DFT results

Calculations on Sn on the In site (SnIn) (4-fold site) in CIn<sub>2</sub>S (No. 156) (under +1% of biaxial strain in the (0001) plane (on the ordered crystal's own axes), 25% Sn) with MS2 (remark: doubtful: the moment doesn't fit the electron count, so bands are partly filled on this k-mesh) yield a net spin magnetisation per cell of 0.684 μ_B and a max. atomic spin moment m<sub>s</sub> of 0.134 μ_B. Calculations on a neutral Ga monovacancy (VGa) in AlGaN<sub>2</sub> (No. 156) (36-atom cell) with PBE+D3(BJ) yield a net spin magnetisation per cell of 3 μ_B and a max. atomic spin moment m<sub>s</sub> of 0.228 μ_B. With DFT-PBE, we obtain for a neutral O monovacancy (VO) (next to 6 Mg) in CdFeMg<sub>6</sub>O<sub>8</sub> (No. 123) (32-atom cell) a net spin magnetisation per cell of 7.998 μ_B and a max. atomic spin moment m<sub>s</sub> of 3.528 μ_B. With DFT (r2SCAN), we obtain for Cd on the Al site (CdAl) in AlInO<sub>3</sub> (No. 155) (25% Cd) a net spin magnetisation per cell of 1 μ_B and a max. atomic spin moment m<sub>s</sub> of 0.093 μ_B. With PBE+rVV10L, we obtain for Cl on the O site (ClO) (site 1 of 3) in Al<sub>2</sub>LuO<sub>6</sub>Sc (No. 164) (1 in 18) a net spin magnetisation per cell of 0.939 μ_B and a max. atomic spin moment m<sub>s</sub> of 0.226 μ_B. Calculations on Cd on the Cu site (CdCu) in cuprite Cu<sub>2</sub>O (1 in 16) with DFT-PBE (remark: doubtful) yield a net spin magnetisation per cell of 0.238 μ_B and a max. atomic spin moment m<sub>s</sub> of 0.026 μ_B. With PW91, we obtain for a neutral Co antisite on the Sb site (CoSb) in CoSbTi (No. 160) (under -2% of biaxial strain in the (111) plane (on the ordered crystal's own axes), 24-atom cell) (remark: doubtful: the moment doesn't fit the electron count, so bands are partly filled on this k-mesh) a net spin magnetisation per cell of 1.485 μ_B and a max. atomic spin moment m<sub>s</sub> of 1.373 μ_B. Calculations on a neutral Cd monovacancy (VCd) in spinel Al<sub>2</sub>CdS<sub>4</sub> (No. 227) (28-atom cell) with DFT (LDA) (remark: doubtful: the moment doesn't fit the electron count, so bands are partly filled on this k-mesh) yield a net spin magnetisation per cell of 1.221 μ_B and a max. atomic spin moment m<sub>s</sub> of 0.135 μ_B. With DFT-PBEsol, we obtain for a neutral Al antisite on the P site (AlP) (next to 3 Al and 1 In) in AlAsInP (No. 156) (36-atom cell) (remark: doubtful: the moment doesn't fit the electron count, so bands are partly filled on this k-mesh) a net spin magnetisation per cell of 1.555 μ_B and a max. atomic spin moment m<sub>s</sub> of 0.140 μ_B. With DFT (LDA), we obtain for a neutral Cd vacancy (site 4 of 4) in Cd4Hg2SSe5 (P3m1) (36-atom cell) (remark: doubtful) a net spin magnetisation per cell of 0.203 μ_B and a max. atomic spin moment m<sub>s</sub> of 0.028 μ_B. With DFT (r2SCAN), we obtain for a neutral Zr monovacancy (VZr) (site 2 of 2) in HfO<sub>8</sub>SiZr<sub>2</sub> (No. 35) (24-atom cell) a net spin magnetisation per cell of 4.001 μ_B and a max. atomic spin moment m<sub>s</sub> of 0.697 μ_B. With DFT (r2SCAN), we obtain for Ga on the C site (GaC) in CO<sub>4</sub>Si (No. 109) (25% Ga) a net spin magnetisation per cell of 1 μ_B and a max. atomic spin moment m<sub>s</sub> of 0.285 μ_B.